First-principles data

Within r²SCAN, a (010) slab of HfTiN in Cmmm (3.7 Å film) is found to have an electron work function of 3.77 eV.

Within r²SCAN, a Ga-on-Si substitution (site 5 of 6) in SnSi₆C₇ in R3m (5.56% Ga) is found to have a theoretical max. energy gap near EF of 1.549 eV and a theoretical energy separation between the highest filled and lowest empty states of 0.000 eV.

When GaS (P63/mmc) is measured, the ionisation energy is 6.5 eV. Within optB88-vdW, a sheet of β-GaS in P63/mmc (2 layers) is found to have an E_vac − E_VBM of 6.06 eV.

Rb₃Bi in P6₃/mmc was studied in GGA-PBE (remark: doubtful), where its electronic density of states near the Fermi level (within about 0.2 eV) equals 0.084 states/eV per atom.

Within SevenNet-l3i5 (machine-learned potential), Cl substituting for O (site 4 of 4) in Mg3ZnO4 in Pmm2 (1 in 16) is found to have an energy of substitution of 3.34 eV.

In experiments on HgS (phase not stated), the ionisation energy is 5.9 eV (photoelectric threshold). Within GGA-PBE, the (110) surface of β-HgS in F-43m (8.3 Å film) is found to have an E_vac − E_VBM of 5.54 eV.

Within PBE0@PBE, a (010) slab of Be₃ZnO₄ in Amm2 (6.8 Å film) is found to have a conduction band minimum below the vacuum level of 3.28 eV.

Within r²SCAN, a neutral N-site vacancy (site 7 of 7) in Hf₅ZrTiN₇ in Cm (42-atom cell) is found to have an average outward displacement of the defect's nearest neighbors of 0.065 Å and a maximum host-atom displacement Δr_max of 0.122 Å.

A two-dimensional structure of SnGeS₂Se₂ in P2/m (3 layers) was studied in PBE+D3(BJ), where its mean distance to the closest neighbouring atom equals 2.524 Å, its distance between the outermost atomic planes equals 14.88 Å and its average interlayer spacing equals 5.837 Å.

A (100) slab of zinc tin trioxide in C2/m (6.3 Å film) was studied in GGA-PBE, where its mean distance to the closest neighbouring atom equals 1.981 Å, its film thickness measured between the outermost atomic centers equals 4.357 Å and its shortest interatomic distance equals 1.952 Å.

Mo₃CrN₄ in P6̄m2 was studied in GGA-PBE (remark: doubtful), where its unit-cell edge length a equals 2.818 Å and its c equals 11.17 Å.

Within r²SCAN, the (001) surface of Ge in P43212 (9.0 Å film, hydrogen-capped) is found to have an E_vac − E_VBM of 5.32 eV.

A (100) slab of Ca₂Au₂Pb in P4/mbm (11.9 Å film) was studied in WC (remark: doubtful), where its electronic density of states near the Fermi level (within about 0.2 eV) equals 0.491 states/eV per atom.

Mg₄Al₃InP₄O₂₀ in P1 was studied in GGA-PBEsol, where its highest Γ-point phonon frequency of the simulation cell equals 1135 1/cm.

GeSiC₂ in R3m was studied in GGA-PBEsol, where its V/N equals 11.1 A^3/atom.

A two-dimensional structure of HfSSe in P3̄m1 (4 layers) was studied in DFT-LDA, where its E_vac − E_VBM equals 5.80 eV.